Simulation summary

At the HISS+SOC level, Li2ScInTe4 in Fdd2 (remark: doubtful: it includes the strain energy of another functional's geometry) shows an energy of mixing from LiScTe2 and LiInTe2 in the Pnnm structure of 13.86 meV/atom.